{"formula": "bare α-Al2O3(0001)", "case": "top Al atom (originally bonded to 3 O) carrying 1 OCH3 (the surface has 1 H on its O atoms), 1.37 nm² cell", "xc": "r2SCAN+rVV10", "Bader atomic charge of Al [e]": 2.58, "total Bader charge of the ligands [e]": -0.87, "outward relaxation of the Al atom [Å]": 0.56, "bond length from the Al atom to its nearest bonded surface atom [Å]": 1.73, "number of bonds still linking the Al atom to the surface": 3}
{"formula": "α-AlF3 (01-12) surface with one additional AlF3 unit on it", "case": "added Al atom (originally bonded to 5 F) carrying 3 H (the surface has 3 F fewer), 1.92 nm² cell", "xc": "r2SCAN+rVV10", "Bader atomic charge of Al [e]": 2.45, "total Bader charge of the ligands [e]": -2.27, "outward relaxation of the Al atom [Å]": -0.06, "bond length from the Al atom to its nearest bonded surface atom [Å]": 1.86, "number of bonds still linking the Al atom to the surface": 2}